First-principles data

PbZn3Se3Te (Pmm2) was studied in r2SCAN, where its formation enthalpy equals -0.62 eV atom⁻¹. MgSiO3 (R3c) was studied in r2SCAN, where its formation enthalpy equals -2.90 eV atom⁻¹. Experimentally, MgSiO3 (enstatite, Pbca) has a formation enthalpy of -3.2084 eV/atom (298 K). Within rVV10, SrCu4P2 (R-3m) is found to have a formation enthalpy of -0.37 eV atom⁻¹. CdGa4Bi4Te (R3m) was studied in r2SCAN+D3(BJ)-ATM, where its formation enthalpy equals -0.09 eV atom⁻¹. SrPbN2 (I-42d) was studied in PET-OMat-S+D3(BJ) (machine-learned potential), where its formation enthalpy equals -0.06 eV atom⁻¹. Zr3In (P63/mmc) was studied in AM05, where its formation enthalpy equals -0.27 eV atom⁻¹. HgSnBiAs (I212121) was studied in OFR2, where its formation enthalpy equals 0.08 eV atom⁻¹. CdAl4As4Te (R3m) was studied in SCAN (remark: doubtful: it includes the strain energy of another functional's geometry), where its formation enthalpy equals -0.51 eV atom⁻¹. ZnHg5Se4Te2 (P3m1) was studied in HSE06, where its formation enthalpy equals -0.34 eV atom⁻¹. LaPd4In2 (I4/mmm) was studied in AM05 (remark: doubtful: it includes the strain energy of another functional's geometry), where its formation enthalpy equals -0.68 eV atom⁻¹. Within r2SCAN+SOC, TiMoCN (R-3m) is found to have a formation enthalpy of -0.79 eV atom⁻¹. ordered Mg0.2Zn0.8S (R-3m) was studied in SevenNet-0 (machine-learned potential), where its formation enthalpy equals -0.68 eV atom⁻¹. Within PBEsol, ordered Sr3Mg1.5Zn0.5Cu (Cmmm) is found to have a formation enthalpy of -0.01 eV atom⁻¹. Within r2SCAN, WCu2 (I4/mmm) is found to have a formation enthalpy of 0.27 eV atom⁻¹. Within PBEsol, VTaRh6 (P4/mmm) is found to have a formation enthalpy of -0.50 eV atom⁻¹. Within PBEsol, LaPdIrGe2 (I-4m2) is found to have a formation enthalpy of -0.78 eV atom⁻¹.